Al<sub>0.75</sub>Sc<sub>0.25</sub>N (wurtzite), Si content 6.25% of cation sites, compensating cation vacancies 2.08% of cation sites, (0001) film, ε<sub>xx</sub> = ε<sub>yy</sub> = -2%, single SQS cell (Al<sub>32</sub>Sc<sub>12</sub>Si<sub>3</sub>N<sub>48</sub>), lowest unconstrained switching pathway found, 48 f.u. switched | HSE06 on r2SCAN+rVV10 geometries | computed bandgap (at the transition state): 3.85 eV
monolayer ZrSe2 on a polar monolayer of CuBiP2Se6, √3×√3 on 1×1 cells, rotated by 30°, the polar layer strained to fit, the polar layer's dipole towards ZrSe2, which lies on its side with the Cu | HSE06 on r2SCAN+rVV10 geometries (remark: not checked against measurements) | computed bandgap: 1.09 eV
Sn-doped polar orthorhombic HfO<sub>2</sub> (Pca2₁) with Sn on 6.25% of cation sites, epitaxial constraint: polar phase (001), biaxial strain +2%, orientation of lowest energy for this phase, 1 SQS, Hf<sub>30</sub>Sn<sub>2</sub>O<sub>64</sub> | r2SCAN+rVV10 (remark: not checked against measurements) | computed bandgap (counting any defect levels): 4.52 eV
antipolar orthorhombic (Pbca) HfO<sub>2</sub> co-doped with 6.25 cat.% Sr and 6.25 cat.% Mo, 0 GPa, Hf<sub>28</sub>Sr<sub>2</sub>Mo<sub>2</sub>O<sub>64</sub> quasirandom supercell, single configuration | HSE06 on r2SCAN+rVV10 geometries (remark: not checked against measurements) | computed bandgap (counting any defect levels): 2.92 eV
(Be, Ge)-codoped w-GaN with Be on 16.7% and Ge on 16.7% of cation sites, 0 GPa, Ga<sub>32</sub>Be<sub>8</sub>Ge<sub>8</sub>N<sub>48</sub> quasirandom supercell, single configuration | LDA (remark: the same calculation in HSE06 missed its lab check) | computed bandgap (counting any defect levels): 1.86 eV
rock-salt MgO with 2 Hf for Mg and 2 Mg vacancies in 16 formula units, lowest arrangement found, stress-free, space group C2/m | HSE06 on r2SCAN+rVV10 geometries (remark: not checked against measurements) | computed bandgap: 6.12 eV
180°-twisted heterobilayer of CdCl<sub>2</sub> atop ZrSe<sub>2</sub> with the stacking sequence AbC AcB, anion positions in capital letters, lowest plane first, strained to remove the lattice mismatch | optB86b-vdW (remark: not checked against measurements) | computed bandgap: 0.47 eV
layered hexagonal (held flat) AlN with Ti on 8.33% of the cation sites and C on 8.33% of the anion sites, stress-free, one quasi-random Al44Ti4C4N44 cell | r²SCAN (remark: the same calculation in HSE06 missed its lab check) | computed bandgap (counting any defect levels): 1.93 eV
polar o-HfO<sub>2</sub> with 12.5% of the cations replaced by Gd and 3.12% of the O sites left vacant as compensation, (001) film, -2% biaxial strain, Hf<sub>28</sub>Gd<sub>4</sub>O<sub>62</sub> SQS cell, homogeneous polarization switching via the tetragonal phase | HSE06 on r2SCAN+rVV10 geometries (remark: 4f levels left out) | computed bandgap (at the transition state): 5.62 eV
single-layer α-In<sub>2</sub>Se<sub>3</sub>-structured In<sub>2</sub>SSe<sub>2</sub> with atomic planes S/In/Se/In/Se from the bottom up, relaxed from a polar seed structure with metal-anion tetrahedra below and octahedra above | HSE06 on r2SCAN+rVV10 geometries (remark: not checked against measurements; another form is lower than the polar one) | computed bandgap: 1.26 eV
O-deficient orthorhombic Pca2_1 Hf<sub>0.5</sub>Zr<sub>0.5</sub>O<sub>2</sub> with uncompensated vacancies on 1.56% of the O sites, (111) film, 0% biaxial strain, Hf<sub>16</sub>Zr<sub>16</sub>O<sub>63</sub> SQS cell, homogeneous polarization switching via the tetragonal phase | HSE06 on r2SCAN+rVV10 geometries | computed bandgap (at the transition state): 2.30 eV
P21/c monoclinic phase of HfO<sub>2</sub> with Mg dopants on 3.12% of cation sites and Nb co-dopants on 6.25%, 0 GPa, Hf<sub>29</sub>Nb<sub>2</sub>MgO<sub>64</sub> quasirandom supercell, single configuration | HSE06 on r2SCAN+rVV10 geometries (remark: not checked against measurements) | computed bandgap (counting any defect levels): 4.52 eV
(Mg, Ti)-codoped w-AlN with Mg on 16.7% and Ti on 16.7% of cation sites, Al<sub>32</sub>Mg<sub>8</sub>Ti<sub>8</sub>N<sub>48</sub> SQS (one configuration), (0001) film strained biaxially by 0%, homogeneous +P to -P or reverse switching through the layered hexagonal structure | HSE06 on r2SCAN+rVV10 geometries | computed bandgap (at the transition state): 1.45 eV
antipolar o-ZrO<sub>2</sub> (Pbca) containing 6.25% La and 6.25% Sc on a cation basis plus compensating V_O on 3.12% of the O sublattice, 0 GPa, Zr<sub>28</sub>La<sub>2</sub>Sc<sub>2</sub>O<sub>62</sub> quasirandom supercell, single configuration | LDA (remark: not checked against measurements) | computed bandgap (counting any defect levels): 3.42 eV
tetragonal HfO<sub>2</sub>:Al,W (P42/nmc, 12.5% Al and 6.25% W relative to all cations), 0 GPa, Hf<sub>26</sub>Al<sub>4</sub>W<sub>2</sub>O<sub>64</sub> quasirandom supercell, single configuration | PBEsol (remark: not checked against measurements; the tetragonal cell is distorted, and is tetragonal only on average) | computed bandgap (counting any defect levels): 2.85 eV
polar orthorhombic (Pca21) ZrO2 with La on 3.12% of the cation sites, Sc on 3.12% of the cation sites and compensating vacancies on 1.56% of the O sites, stress-free, one quasi-random Zr30LaScO63 cell | HSE06 on r2SCAN+rVV10 geometries (remark: not checked against measurements) | computed bandgap (counting any defect levels): 4.85 eV
polar o-Hf<sub>0.5</sub>Zr<sub>0.5</sub>O<sub>2</sub> with 6.25% of the cations replaced by Ca and 3.12% of the O sites left vacant as compensation, (111) film, +2% biaxial strain, Hf<sub>15</sub>Zr<sub>15</sub>Ca<sub>2</sub>O<sub>62</sub> SQS cell, homogeneous polarization switching with polar and spacer layers interchanged | HSE06 on r2SCAN+rVV10 geometries | computed bandgap (at the transition state): 5.37 eV
(Zn, Hf)-codoped w-AlN with Zn on 8.33% and Hf on 8.33% of cation sites, (0001) film, ε<sub>xx</sub> = ε<sub>yy</sub> = -2%, single SQS cell (Al<sub>40</sub>Zn<sub>4</sub>Hf<sub>4</sub>N<sub>48</sub>), lowest unconstrained switching pathway found, 48 f.u. switched | HSE06 on r2SCAN+rVV10 geometries | computed bandgap (at the transition state): 3.50 eV
tetragonal P42/nmc ZrO<sub>2</sub> with Sn substituting 6.25% of the cations, epitaxial constraint: polar phase (001), biaxial strain -2%, orientation of lowest energy for this phase, 1 SQS, Zr<sub>30</sub>Sn<sub>2</sub>O<sub>64</sub> | HSE06 on r2SCAN+rVV10 geometries (remark: not checked against measurements) | computed bandgap (counting any defect levels): 5.66 eV
polar orthorhombic (Pca21) ZrO2 with Ba on 3.12% of the cation sites and W on 3.12% of the cation sites, stress-free, one quasi-random Zr30BaWO64 cell | HSE06 on r2SCAN+rVV10 geometries (remark: not checked against measurements) | computed bandgap (counting any defect levels): 3.75 eV
BaTiO<sub>3</sub> in the perovskite structure with 4 La and 4 Al substituting for Ba and Ti, respectively, per 8 f.u., one SQS, stress-free, space group Cc | DD-PBE0 on r2SCAN+rVV10 geometries (remark: not checked against measurements) | computed bandgap: 3.83 eV
P42/nmc tetragonal HfO<sub>2</sub>, Eu on 18.8% of cation sites, compensating O vacancies on 4.69% of O sites, 0 GPa, Hf<sub>26</sub>Eu<sub>6</sub>O<sub>61</sub> quasirandom supercell, single configuration | HSE06 on r2SCAN+rVV10 geometries (remark: not checked against measurements; the tetragonal cell is distorted, and is tetragonal only on average; nearer to cubic than to tetragonal; 4f levels left out) | computed bandgap (counting any defect levels): 5.72 eV
vacancy-containing ZrO<sub>2</sub>, antipolar o-phase (Pbca), 3.12% of O lattice sites unoccupied without compensation, Zr<sub>32</sub>O<sub>62</sub> supercell in its lowest-energy orientation, clamped to the 0% biaxially strained (111) plane of the polar phase | r2SCAN+rVV10 (remark: not checked against measurements) | computed bandgap (counting any defect levels): 1.34 eV
antipolar orthorhombic (Pbca) ZrO<sub>2</sub> co-doped with 3.12 cat.% Mg and 6.25 cat.% Nb, 0 GPa, Zr<sub>29</sub>Nb<sub>2</sub>MgO<sub>64</sub> quasirandom supercell, single configuration | HSE06 on r2SCAN+rVV10 geometries (remark: not checked against measurements) | computed bandgap (counting any defect levels): 4.67 eV